Computed values

Crystal, Method, Remark, Result
individual Rh atom on the (110) surface of Cu, RPBE, the same calculation in r2SCAN+rVV10 missed its lab check on barriers, hopping diffusion barrier in the easiest direction 0.380 eV; hopping diffusion barrier in the second easiest direction 1.812 eV; barrier for exchange with a surface atom 0.322 eV
isolated Cu adatom on Ru(0001) with 25% Ga in the top layer, RPBE, not checked against measurements; the added element's arrangement is assumed, hopping diffusion barrier in the easiest direction 0.304 eV